Computed values

Task: estimate the r²SCAN+U result for monoclinic CuCo2FeO5 (copper cobalt iron oxide) (C2/m).
Answer: net magnetic moment 0.00 μB per atom

Task: estimate the r2SCAN result for rhombohedral Hf2Ta4VW6 intermetallic (R-3m).
Answer: net magnetic moment 0.00 μB per atom

Q: What does r²SCAN+rVV10 give for monoclinic LiOH·H2O (C2/m)?
A: The net magnetic moment is 0.00 μB per atom.

Task: estimate the r2SCAN result for WRe4OsC4 (P-6m2).
Answer: net magnetic moment 0.00 μB per atom

Task: estimate the r²SCAN+rVV10 result for triclinic PtIn2Se5 (platinum indium selenide) (P-1).
Answer: net magnetic moment 0.00 μB per atom

Q: What does r²SCAN+U give for rhombohedral La2CuAlO6 (lanthanum copper aluminum oxide) (R32)?
A: The net magnetic moment is 0.00 μB per atom.

Task: estimate the r2SCAN result for trigonal Mn2PbAs (manganese lead arsenide) (P-3m1).
Answer: net magnetic moment 0.00 μB per atom

Task: estimate the r2SCAN result for tetragonal LiCo2Rh intermetallic (P4/mmm).
Answer: net magnetic moment 1.20 μB per atom